Crystal & Case & Functional & Remark & Result \\
\hline
one Ni atom on free-standing pristine monolayer 1H-MoS2, at 4% biaxial tension & in its adsorbed configuration & r2SCAN+rVV10 & this method missed its lab check & distance from the sheet's mid-plane 2.44 Å \\
one Ni atom on free-standing monolayer 1T-HfS2 with two S vacancies, one in each face and as close as they can be & at the transition state for passing through & r2SCAN+rVV10 & - & distance from the sheet's mid-plane 0.46 Å; Bader charge of Ni -0.68 e; shortest Ni-Hf distance 2.42 Å; deformation energy of the sheet 0.20 eV \\
one He atom on free-standing pristine monolayer 1T-HfS2 & at the transition state for passing through & r2SCAN+rVV10 & bonds of the sheet break open & distance from the sheet's mid-plane 0.27 Å; Bader charge of He -0.09 e; shortest distance from the guest He to the sheet's Hf 2.00 Å; widening of the opening (mean in-plane move of the nearest atoms away from the guest) 0.33 Å; largest displacement of an atom of the sheet 0.74 Å; deformation energy of the sheet 1.29 eV \\
single Cs atom on unsupported graphene with a 5-7-7-5 Stone-Wales defect & activated state for permeation through the membrane & r2SCAN+rVV10 & the atom heals the defect & distance from the sheet's mid-plane 0.06 Å; Bader charge of Cs 0.85 e; Hirshfeld moment of Cs 0.01 μB; net spin moment 1 μB; shortest Cs-C distance 2.38 Å; deformation energy of the sheet 11.68 eV \\
Hf adatom on free-standing single-layer hexagonal BN with a four-atom vacancy (one N plus its three nearest neighbours) whose 6 rim atoms are singly H-terminated & activated state for permeation through the membrane & r2SCAN+rVV10 & - & distance from the sheet's mid-plane 0.22 Å; Bader charge of Hf 0.75 e; Hirshfeld moment of Hf 1.31 μB; net spin moment 2 μB; shortest Hf-H distance 1.99 Å; shortest Hf-N distance 2.26 Å \\
one Se atom on free-standing monolayer h-BN with a single B vacancy & where it lands & r2SCAN+rVV10 & - & distance from the sheet's mid-plane 1.29 Å; Bader charge of Se 1.12 e; magnetic moment in the PAW sphere of Se 0.32 μB; shortest distance from the guest Se to the sheet's N 1.82 Å; largest displacement of an atom of the sheet 0.98 Å; net spin moment 1 μB \\
one Au atom on suspended single-layer 1H-WS2 with a vacancy cluster of one W plus its six nearest-neighbour S atoms & in its adsorbed configuration & r2SCAN+rVV10 & this method missed its lab check & distance from the sheet's mid-plane 0.00 Å \\
one tungsten atom on free-standing monolayer 1H-MoTe2 with one molybdenum vacancy & activated state for permeation through the membrane & r2SCAN+rVV10 & - & distance from the sheet's mid-plane 2.20 Å; Bader charge of W 0.66 e; Hirshfeld moment of W 2.59 μB; net spin moment 2 μB; shortest W-Te distance 2.56 Å; deformation energy of the sheet 1.32 eV \\
one Zr atom on suspended single-layer h-BN with a double vacancy & in its adsorbed configuration & r2SCAN+rVV10 & this method missed its lab check & distance from the sheet's mid-plane 1.19 Å \\
one Pt atom on free-standing graphene with a six-atom hole (one ring) whose 6 rim atoms each carry one F & at the transition state for passing through & r2SCAN+rVV10 & - & distance from the sheet's mid-plane 1.57 Å; Bader charge of Pt 0.28 e; Hirshfeld moment of Pt 0.00 μB; net spin moment 0 μB; shortest Pt-C distance 1.95 Å; deformation energy of the sheet 3.10 eV \\
one K atom on free-standing monolayer 1H-MoTe2 with two Te vacancies, one in each face and as close as they can be & at the transition state for passing through & r2SCAN+rVV10 & the highest hop lies on one face, not in the crossing & distance from the sheet's mid-plane 2.65 Å; Bader charge of K 0.83 e; Hirshfeld moment of K 0.01 μB; net spin moment 1 μB; shortest K-Te distance 3.52 Å; shortest K-Mo distance 3.88 Å \\
one Li atom on suspended single-layer 1H-WS2 with two vertically aligned S vacancies, one per face & activated state for permeation through the membrane & r2SCAN+rVV10 & the path crosses beside the opening & distance from the sheet's mid-plane 0.00 Å; Bader charge of Li 0.80 e; Hirshfeld moment of Li 0.04 μB; net spin moment 1 μB; shortest Li-W distance 2.17 Å; shortest Li-S distance 2.34 Å \\
single V atom on free-standing graphene with a six-atom vacancy (one ring removed) whose 6 edge atoms are substituted by O & at the preferred binding site & r2SCAN+rVV10 & - & distance from the sheet's mid-plane 0.26 Å; Bader charge of V 1.68 e; Hirshfeld moment of V 1.12 μB; net spin moment 1 μB; shortest V-O distance 1.80 Å; shortest V-C distance 1.91 Å \\
one Cr atom on suspended single-layer 1H-WS2 with a vacancy cluster of one W plus its six nearest-neighbour S atoms & in its adsorbed configuration & r2SCAN+rVV10 & this method missed its lab check & distance from the sheet's mid-plane 0.00 Å \\
one K adatom on free-standing monolayer h-BN with a tetravacancy (one N and its three neighbours removed) with O substituted at all 6 rim sites & in its adsorbed configuration & r2SCAN+rVV10 & this method missed its lab check & distance from the sheet's mid-plane 1.07 Å \\
one antimony atom on free-standing monolayer 1H-MoSe2 with one molybdenum vacancy & in its adsorbed configuration & r2SCAN+rVV10 & this method missed its lab check & distance from the sheet's mid-plane 2.73 Å \\
single Rh atom on suspended 1H-MoS2 monolayer with three S-column vacancies surrounding a single ring & in its adsorbed configuration & r2SCAN+rVV10 & this method missed its lab check & distance from the sheet's mid-plane 1.50 Å \\
single Cs atom on freestanding 1H-phase WS2 monolayer with both S atoms removed from each of two neighbouring columns & activated state for permeation through the membrane & r2SCAN+rVV10 & - & distance from the sheet's mid-plane 0.00 Å; Bader charge of Cs 0.63 e; Hirshfeld moment of Cs 0.01 μB; net spin moment 1 μB; shortest Cs-W distance 2.67 Å; shortest Cs-S distance 3.18 Å \\
one Al atom on free-standing monolayer 1H-WS2 with one W vacancy & where it lands & r2SCAN+rVV10 & this method missed its lab check & distance from the sheet's mid-plane 0.01 Å \\
Ag adatom on free-standing tetravacancy graphene (missing one C and its 3 nearest neighbours) & at the preferred binding site & r2SCAN+rVV10 & - & distance from the sheet's mid-plane 0.04 Å; Bader charge of Ag 0.67 e; shortest Ag-C distance 2.02 Å \\
one Mg adatom on freestanding monolayer h-BN with a ring vacancy of six atoms whose 6 edge atoms each bear one H & activated state for permeation through the membrane & r2SCAN+rVV10 & - & distance from the sheet's mid-plane 0.04 Å; Bader charge of Mg 0.88 e; Hirshfeld moment of Mg 0.13 μB; net spin moment 0 μB; shortest Mg-N distance 2.22 Å; shortest Mg-B distance 2.44 Å \\
single Pb atom adsorbed on unsupported monolayer h-BN with an O-substituted B vacancy (3 rim sites occupied by O) & in its adsorbed configuration & r2SCAN+rVV10 & this method missed its lab check & distance from the sheet's mid-plane 2.60 Å \\
Ta adatom on a free-standing 1T-HfS2 monolayer with a nearest-neighbour S divacancy across the layer, one vacancy in the top and one in the bottom face & in its adsorbed configuration & r2SCAN+rVV10 & this method missed its lab check & distance from the sheet's mid-plane 1.77 Å \\
one Y atom on suspended single-layer 1H-MoSe2 with two vertically aligned Se vacancies, one per face & activated state for permeation through the membrane & r2SCAN+rVV10 & - & distance from the sheet's mid-plane 0.62 Å; Bader charge of Y 1.53 e; Hirshfeld moment of Y 0.14 μB; net spin moment 1 μB; shortest Y-Mo distance 2.70 Å; shortest Y-Se distance 2.87 Å \\
single W atom on a freestanding h-BN monolayer with a tetravacancy made by removing one nitrogen atom and its three nearest neighbours & in its adsorbed configuration & r2SCAN+rVV10 & this method missed its lab check & distance from the sheet's mid-plane 0.03 Å \\
one In atom on free-standing monolayer 1H-MoSe2 with two Se vacancies, one in each face and as close as they can be & where it lands & r2SCAN+rVV10 & this method missed its lab check & distance from the sheet's mid-plane 2.92 Å \\
Li adatom on a free-standing 1T-SnS2 monolayer with a nearest-neighbour S divacancy across the layer, one vacancy in the top and one in the bottom face & activated state for permeation through the membrane & r2SCAN+rVV10 & - & distance from the sheet's mid-plane 0.02 Å; Bader charge of Li 0.86 e; Hirshfeld moment of Li 0.01 μB; net spin moment 1 μB; shortest Li-S distance 2.27 Å; shortest Li-Sn distance 2.53 Å \\
single Pt atom on suspended pristine single-layer h-BN, 4% biaxial tension applied & in its adsorbed configuration & r2SCAN+rVV10 & this method missed its lab check & distance from the sheet's mid-plane 1.93 Å \\
single Al atom on suspended 1H-MoS2 monolayer with three S-column vacancies surrounding a single ring & in its adsorbed configuration & r2SCAN+rVV10 & this method missed its lab check & distance from the sheet's mid-plane 1.41 Å \\
single Mn atom adsorbed on unsupported monolayer h-BN with an O-substituted B vacancy (3 rim sites occupied by O) & in its adsorbed configuration & r2SCAN+rVV10 & this method missed its lab check & distance from the sheet's mid-plane 2.20 Å \\
one K atom on free-standing monolayer 1T-TiS2 with two S vacancies, one in each face and as close as they can be & at the transition state for passing through & r2SCAN+rVV10 & - & distance from the sheet's mid-plane 0.09 Å; Bader charge of K 0.78 e; Hirshfeld moment of K 0.01 μB; net spin moment 5 μB; shortest K-S distance 2.91 Å; shortest K-Ti distance 3.10 Å \\
one Mn atom on free-standing pristine monolayer GaSe & where it lands & r2SCAN+rVV10 & this method missed its lab check & distance from the sheet's mid-plane 3.07 Å \\